Calculated properties

We ran one-shot HSE06 on r2SCAN+rVV10 orbitals and geometries on an isolated slab with 6 metal-atom layers built from bulk P21/c ZrO2 in the (010) orientation (1 × 3 O removed and 1 × 2 N added per 27 Å² of each surface) (remark: not checked against measurements; the k-mesh can miss a band edge) and found that its mean IE of the two faces is 7.75 eV, its mean electron affinity of the two faces is 3.94 eV and its calculated VBM–CBM gap (counting any surface states) is 3.80 eV.

When a free-standing brookite TiO2(100) slab with 6 cation layers (orientation given for a 9.2 × 5.4 × 5.1 Å bulk cell, 1 × 2 nitrogen atoms replacing 1 × 3 oxygen atoms per 28 Å² cell on each face) is calculated with HSE06 on r2SCAN+rVV10 geometries (remark: this method missed its lab check; the k-mesh can miss a band edge), the E_vac − E_VBM(bulk) averaged over both surfaces is 7.37 eV.

When a free-standing (01-11) film of 6 cation layers cut from hexagonal (P-3m1) La2O3 (indices referred to a 3.9 × 3.9 × 6.1 Å cell, in-plane lattice parameters optimized, as-cut areas used, clean surfaces) is calculated with HSE06 on r2SCAN+rVV10 geometries (remark: not checked against measurements; the k-mesh can miss a band edge), the mean IE of the two faces is 5.76 eV, the mean electron affinity of the two faces is 1.03 eV and the calculated VBM–CBM gap (counting any surface states) is 4.73 eV.

We ran one-shot HSE06 on r2SCAN+rVV10 orbitals and geometries on a vacuum-separated HfO2 (001) slab containing 8 cation planes and constructed from the tetragonal structure (space group P42/nmc) (indices referred to a 3.6 × 3.6 × 5.2 Å cell, in-plane lattice parameters optimized, as-cut areas used, clean surfaces) (remark: not checked against measurements; the film left that phase as it relaxed, and what it became depends on the search; the k-mesh can miss a band edge) and found that its mean IE of the two faces is 9.23 eV, its mean electron affinity of the two faces is 3.29 eV and its calculated VBM–CBM gap (counting any surface states) is 5.94 eV.

We ran HSE06 on r2SCAN+rVV10 geometries on a substrate-free film of 3 cation layers cut parallel to (0001) from a wurtzite-type AlN crystal (P63mc) (cell: 2×2, cell area: 33 Å², adsorbates per cell: 3 × (F⁻ on positive face + H⁺ on negative face)) (remark: this method missed its lab check; sensitive to the arrangement of H; the k-mesh can miss a band edge) and found that its IP (bulk VBM, P⁺ surface) is 9.87 eV and its bulk-referenced ionization potential of the negatively polarized surface is 5.05 eV.

We ran r2SCAN+rVV10 on a freestanding 6-cation-layer (001) slab cleaved from bulk C2/m β-Ga2O3 (hkl for a 12.2 × 3.0 × 5.8 Å cell, 2×1 in-plane cell, +2 NH3 per face per 37 Å²) (remark: the same calculation in HSE06 missed its lab check; sensitive to the arrangement of H; the k-mesh can miss a band edge) and found that its ionisation energy from the bulk band edge (face with the higher vacuum level) is 6.53 eV and its ionization energy (IE) from the bulk VBM to the lower of the two faces' vacuum levels is 6.10 eV.

We ran one-shot HSE06 on r2SCAN+rVV10 orbitals and geometries on an isolated slab with 4 metal-atom layers built from bulk P21/c Hf0.5Zr0.5O2 in the (100) orientation (Hf planes alternating with Zr planes, no capping or adsorbates) (remark: this method missed its lab check; the k-mesh can miss a band edge) and found that its E_vac − E_VBM(bulk) averaged over both surfaces is 8.57 eV.

When a free-standing (110) film of 8 cation layers cut from zinc blende (F-43m) GaN (hkl relative to a 4.5 Å × 4.5 Å × 4.5 Å cell, unpassivated) is calculated with r2SCAN+rVV10 (remark: the same calculation in HSE06 missed its lab check; the k-mesh can miss a band edge), the E_vac − E_VBM(bulk) averaged over both surfaces is 6.16 eV.

We ran HSE06 on r2SCAN+rVV10 geometries on free-standing rs-ZnO(100) (bulk space group Fm-3m, thickness of 6 cation layers) (zero adsorbate coverage) (remark: this method missed its lab check; the k-mesh can miss a band edge) and found that its E_vac − E_VBM(bulk) averaged over both surfaces is 5.96 eV.

We ran one-shot HSE06 on r2SCAN+rVV10 orbitals and geometries on a polar o-phase (Pca21) HfO2 (001) film with 6 layers of metal ions and vacuum on both sides (polar axis c, 1×2 cell, with 2 × (OH⁻ added on the positive face and H⁺ added on the negative face), doped with 1 La for Hf and 1 F for O per 52 Å² cell, dopants in the outermost cation layer at the polarization's negative face) (remark: not checked against measurements; sensitive to the arrangement of H; the k-mesh can miss a band edge) and found that its ionization potential (IP) on the positive-polarization side is 7.65 eV, its ionization energy of the negative polar surface is 6.34 eV, its P+ surface electron affinity is 2.30 eV, its P− surface electron affinity is 0.99 eV and its calculated VBM–CBM gap (counting any surface states) is 5.35 eV.

When a free-standing fluorite (Fm-3m) CeO2(110) slab with 8 cation layers (O → 2 F substitution, 1 per 42 Å² on each side) is calculated with r2SCAN+rVV10 (remark: not checked against measurements; the k-mesh can miss a band edge), the mean IE of the two faces is 7.71 eV, the mean electron affinity of the two faces is 5.64 eV and the calculated VBM–CBM gap (counting any surface states) is 2.07 eV.